Calculated properties

a-SiO2 slab with 4.1 surface OH per nm², reaction O-H* + GeH4 → O-GeH3* + H2, 1.45 nm² supercell, gas pressure 10 Pa
functional: transition-state theory on optB88-vdW//r2SCAN+rVV10
remark: r2SCAN+rVV10 missed its lab check on sticking probabilities; one patch of a glass that a learned potential made; the adsorbed and transition states count from slightly different forms of the surface; the slab has a lower form
Arrhenius activation energy Ea with the adsorbed state as initial state, T = 250 °C: 1.56 eV
decadic logarithm of the rate coefficient in s⁻¹ for reaction out of the adsorbed state at 250 °C: -3.7

amorphous Al2O3 with 7.2 OH per nm², reaction O-[C2H6ClSi]* + MoO2Cl2 → O-MoOCl2(O[C2H6ClSi])* at a full inhibitor layer of dichlorodimethylsilane (bound by SiMe2Cl2 + H* → SiC2H6Cl* + HCl; 3.6 per nm²), less one molecule per cell,, 1.11 nm² cell, gas at 10 Pa
functional: transition-state theory on optB88-vdW//r2SCAN+rVV10
remark: not checked against measurements; one patch of a glass that a learned potential made; the slab has a lower form; with estimated vibrations
Arrhenius activation energy Ea with the adsorbed state as initial state, T = 400 °C: 0.92 eV
decadic logarithm of the rate coefficient in s⁻¹ for reaction out of the adsorbed state at 400 °C: 4.5
log10 of the reverse rate constant in s⁻¹ at 400 °C: 3.1
log10 of the site-normalized forward reaction rate in s⁻¹ at 400 °C, treating the reaction as irreversible: -2.8

clean ruthenium (0001) surface, reaction MoCl5 → MoCl4* + Cl* at a full inhibitor layer of pyridine (bound by pyridine → pyridine*; 2.5 per nm²), less one molecule per cell,, 1.57 nm² supercell, gas pressure 10 Pa
functional: transition-state theory on rev-vdW-DF2//r2SCAN+rVV10
remark: not checked against measurements; with estimated vibrations
Arrhenius activation energy Ea with the adsorbed state as initial state, T = 400 °C: 0.16 eV
decadic logarithm of the rate coefficient in s⁻¹ for reaction out of the adsorbed state at 400 °C: 12.0
log10 of the reverse rate constant in s⁻¹ at 400 °C: 9.5
log10 of the site-normalized forward reaction rate in s⁻¹ at 400 °C, treating the reaction as irreversible: 4.1

clean tungsten (110) surface, reaction Mo(CO)6 → Mo(CO)5* + CO* at a full inhibitor layer of bis(dimethylamino)dimethylsilane (bound by SiMe2(NMe2)2 → SiC4H12N* + C2H6N*; 1.3 per nm²), 1.48 nm² supercell, gas pressure 10 Pa
functional: transition-state theory on optB88-vdW//r2SCAN+rVV10
remark: not checked against measurements; from a constrained structure, not a true saddle; other bonds change too; the inhibitors move aside, over an unknown barrier; the rate leaves out the wait in a deeper state, so may be far too fast; the top may be a constrained point on the way into the layer; with estimated vibrations
Arrhenius activation energy Ea with the adsorbed state as initial state, T = 250 °C: 0.49 eV
decadic logarithm of the rate coefficient in s⁻¹ for reaction out of the adsorbed state at 250 °C: 5.6
log10 of the reverse rate constant in s⁻¹ at 250 °C: -4.7
log10 of the fraction of impinging molecules that react at 250 °C: -6.6

amorphous Si3N4 with surface densities of 4.3 NH2 and 4.3 NH per nm², reaction Mo(CO)6 → Mo(CO)5* + CO at a full inhibitor layer of methanesulfonic acid (bound by MeSO3H + NH2* → CH3SO3* + NH3; 3.4 per nm²), less one molecule per cell,, 1.16 nm² supercell, gas pressure 10 Pa
functional: transition-state theory on r2SCAN+rVV10
remark: not checked against measurements; its edge-sharing tetrahedra may be unusually reactive; one patch of a glass that a learned potential made; the slab has a lower form; with estimated vibrations
Arrhenius activation energy Ea with the adsorbed state as initial state, T = 250 °C: 1.50 eV
log10 of the frequency factor for reaction of the adsorbed molecule in s⁻¹ at 250 °C: 12.1
decadic logarithm of the rate coefficient in s⁻¹ for reaction out of the adsorbed state at 250 °C: -2.4
log10 of the reverse rate constant in s⁻¹ at 250 °C: 7.3
log10 of the fraction of impinging molecules that react at 250 °C: -13.2

a-HfO2 slab with 6.7 surface OH per nm², reaction OH* + ethanedithiol → C2H5S2* + H2O (ethanedithiol = 1,2-ethanedithiol), 1.19 nm² supercell, gas pressure 10 Pa
functional: transition-state theory on ωB97M-V//r2SCAN+rVV10
remark: r2SCAN+rVV10 missed its lab check on sticking probabilities; a lower path may exist; one patch of a glass that a learned potential made
Arrhenius activation energy Ea with the adsorbed state as initial state, T = 250 °C: 0.64 eV
decadic logarithm of the rate coefficient in s⁻¹ for reaction out of the adsorbed state at 250 °C: 6.3
log10 of the fraction of impinging molecules that react at 250 °C: -1.1

bare Mo(110), reaction GaMe3 → GaMe2* + Me* (GaMe3 = trimethylgallium) at a full inhibitor layer of (dimethylamino)trimethylsilane (bound by SiMe3(NMe2) → SiC5H14N* + ½ H2; 2.0 per nm²), 1.54 nm² cell, gas at 10 Pa
functional: transition-state theory on r2SCAN+rVV10
remark: not checked against measurements; from a constrained structure, not a true saddle; the inhibitors move aside, over an unknown barrier; the top may be a constrained point on the way into the layer; with estimated vibrations
Arrhenius activation energy Ea with the adsorbed state as initial state, T = 250 °C: 0.05 eV
log10 of the frequency factor for reaction of the adsorbed molecule in s⁻¹ at 250 °C: 12.1
decadic logarithm of the rate coefficient in s⁻¹ for reaction out of the adsorbed state at 250 °C: 11.6
log10 of the reverse rate constant in s⁻¹ at 250 °C: -1.1
log10 of the site-normalized forward reaction rate in s⁻¹ at 250 °C, treating the reaction as irreversible: 3.0

TiN(100) (clean surface), reaction MoO2Cl2 → MoO2Cl2* (between the inhibitors) at a full inhibitor layer of 1-hexyne (bound by BuCCH → C6H9* + ½ H2; 5.6 per nm²), less one molecule per cell,, 1.78 nm² supercell, gas pressure 10 Pa
functional: transition-state theory on r2SCAN+rVV10
remark: not checked against measurements; from a constrained structure, not a true saddle; the top may be a constrained point on the way into the layer; with estimated vibrations
Arrhenius activation energy Ea with the adsorbed state as initial state, T = 400 °C: 0.30 eV
log10 of the frequency factor for reaction of the adsorbed molecule in s⁻¹ at 400 °C: 12.2
decadic logarithm of the rate coefficient in s⁻¹ for reaction out of the adsorbed state at 400 °C: 9.9
log10 of the reverse rate constant in s⁻¹ at 400 °C: -18.0
log10 of the fraction of impinging molecules that react at 400 °C: -2.5

bare Cu(111), reaction HfCl4 → HfCl3* + Cl* at a full inhibitor layer of pyridine (bound by pyridine → C5H4N* + ½ H2; 4.7 per nm²), less one molecule per cell,, 1.48 nm² cell, gas at 10 Pa
functional: transition-state theory on optB88-vdW//r2SCAN+rVV10
remark: not checked against measurements; from a constrained structure, not a true saddle; the inhibitors move aside, over an unknown barrier; the top may be a constrained point on the way into the layer; with estimated vibrations
Arrhenius activation energy Ea with the adsorbed state as initial state, T = 250 °C: 0.19 eV
decadic logarithm of the rate coefficient in s⁻¹ for reaction out of the adsorbed state at 250 °C: 11.7
log10 of the site-normalized forward reaction rate in s⁻¹ at 250 °C, treating the reaction as irreversible: 4.0

a-MoO3 surface (4.1 OH nm⁻²) representing the native oxide of molybdenum, reaction O-H* + HfCl4 → O-HfCl3* + HCl, 1.46 nm² supercell, gas pressure 10 Pa
functional: transition-state theory on optB88-vdW//r2SCAN+rVV10
remark: r2SCAN+rVV10 missed its lab check on sticking probabilities; one patch of a glass that a learned potential made
Arrhenius activation energy Ea with the adsorbed state as initial state, T = 250 °C: 0.31 eV
decadic logarithm of the rate coefficient in s⁻¹ for reaction out of the adsorbed state at 250 °C: 9.6
log10 of the reverse rate constant in s⁻¹ at 250 °C: 11.3
log10 of the fraction of impinging molecules that react at 250 °C: 0.0